DFT results

4H-CSi in P6₃mc, vanadium-on-Si substitution complexed with a Cl-on-C substitution, 4H polytype, charge -1, spin 3/2, on the hexagonal site of C and the hexagonal site of Si, about Cs symmetry, nucleus: Si with 4 C at 1.84 to 1.91 Å, 2.78 Å from the atom with the most spin | DD-PBE0 on HSE06 geometries (remark: the isotropic part lacks core polarization) | ²⁹Si Fermi contact term: -9.97 MHz | anisotropic ²⁹Si hyperfine constant b (A∥ = a + 2b): 0.79 MHz
β-N₄Si₃ in P6₃/m, (Hf_Si + C_Si) complex, charge -3, spin 1/2, about C1 symmetry, nucleus: Si with 4 N at 1.69 to 1.75 Å, 4.06 Å from the atom with the most spin | DD-PBE0 on HSE06 geometries (remark: the isotropic part lacks core polarization) | ²⁹Si Fermi contact term: -20.8 MHz | anisotropic ²⁹Si hyperfine constant b (A∥ = a + 2b): -1.31 MHz
diamond cubic Si, (Zn_Si + S_Si) complex, charge +1, spin 1/2, about Cs symmetry, nucleus: Si with 4 Si at 2.35 to 2.36 Å, 3.81 Å from the atom with the most spin, mean of 2 alike, the higher in isotropic coupling's size of 2 such | DD-PBE0 on HSE06 geometries (remark: probably depends on the cell's size; the isotropic part lacks core polarization) | ²⁹Si Fermi contact term: -4.61 MHz | anisotropic ²⁹Si hyperfine constant b (A∥ = a + 2b): -2.77 MHz
HfSiO4 in I41/amd, Ti on Hf's site next to a vacancy of O, charge -2, spin 1, about Cs symmetry, nucleus: Si with 4 O at 1.58 to 1.65 Å, 3.16 Å from the atom with the most spin | r²SCAN on HSE06 geometries (remark: the isotropic part lacks core polarization) | ²⁹Si Fermi contact term: -6.19 MHz | anisotropic ²⁹Si hyperfine constant b (A∥ = a + 2b): -0.46 MHz